According to HLE17, MnCo2Ga3 [P4/mmm] (-2.4% biaxial strain in the (110) plane) has a density of states N(E) averaged over approximately EF ± 0.2 eV of 0.546 states/eV per atom, a spin polarisation in the vicinity of the Fermi level of -5.68 % and a largest single-site spin moment (m_max) of 3.416 Bohr magnetons. At the PBEsol level, LuNi2Si2 [I4/mmm] shows a density of states N(E) averaged over approximately EF ± 0.2 eV of 0.606 states/eV per atom. At the AM05 level, Sc2ZnAl [P4/mmm] (+3% biaxial strain in the (110) plane, other dimensions held) shows a density of states N(E) averaged over approximately EF ± 0.2 eV of 0.688 states/eV per atom and a mean carrier speed at the Fermi energy of 3.404 10⁵ m/s. According to r2SCAN, Ti4In2CO [P-3m1, trigonal] has a density of states N(E) averaged over approximately EF ± 0.2 eV of 0.506 states/eV per atom. At the LDA level, WTi3N4 [Pmm2, orthorhombic] shows a density of states N(E) averaged over approximately EF ± 0.2 eV of 0.726 states/eV per atom and a largest single-site spin moment (m_max) of 0.001 Bohr magnetons. At the MS-B86bl level, Sc2RuMg [P4/mmm] (at 1.5 GPa) shows a density of states N(E) averaged over approximately EF ± 0.2 eV of 0.494 states/eV per atom and a mean carrier speed at the Fermi energy of 3.576 10⁵ m/s. At the WC level, IrNiCu [P3m1, trigonal] (on the lattice of CoNiCu) shows a density of states N(E) averaged over approximately EF ± 0.2 eV of 1.122 states/eV per atom, a mean carrier speed at the Fermi energy of 2.954 10⁵ m/s, a spin polarisation in the vicinity of the Fermi level of -11.13 % and a largest single-site spin moment (m_max) of 0.355 Bohr magnetons. According to PBEsol, Ti3NbAl2 [P-3m1] has a density of states N(E) averaged over approximately EF ± 0.2 eV of 0.988 states/eV per atom.